When ordered Hf<sub>0.5</sub>Ti<sub>0.5</sub>Ge<sub>0.5</sub>Si<sub>1.5</sub> in C2 is calculated with DFT-PBEsol, the average DOS within approximately ±0.2 eV of the Fermi level is 0.345 states/eV per atom.

When the (11-20) surface of Ba2PtAuAs2 in P-6m2 (6.6 Å film) is calculated with vdW-DF-cx, the average DOS within approximately ±0.2 eV of the Fermi level is 0.710 states/eV per atom.

We ran DFT (LDA) on the (10-10) Ta<sub>2</sub>Nb<sub>2</sub>BC surface in P-3m1 (8.1 Å thick film) and found that its average DOS within approximately ±0.2 eV of the Fermi level is 0.805 states/eV per atom.

We ran DFT-r2SCAN on HfTiSi in Cmcm and found that its average DOS within approximately ±0.2 eV of the Fermi level is 1.153 states/eV per atom.

We ran DFT-PBEsol on Nb<sub>2</sub>W in Fmmm and found that its average DOS within approximately ±0.2 eV of the Fermi level is 0.894 states/eV per atom and its average Fermi velocity is 5.742 10⁵ m/s.

When the (100) surface of ThGe2 in Cmmm (4.0 Å film) is calculated with DFT-PBEsol, the average DOS within approximately ±0.2 eV of the Fermi level is 1.043 states/eV per atom.

We ran PBE+rVV10L on a (100) film of TiMoSi<sub>2</sub> (~8 Å thick, indexed on the ordered crystal's axes, outermost Ti replaced by Hf) and found that its average DOS within approximately ±0.2 eV of the Fermi level is 0.616 states/eV per atom.

We ran PBE+D4 on the (11-20) ordered InP<sub>0.5</sub>Sb<sub>0.5</sub> surface in R-3m (8.0 Å thick film) and found that its average DOS within approximately ±0.2 eV of the Fermi level is 0.412 states/eV per atom.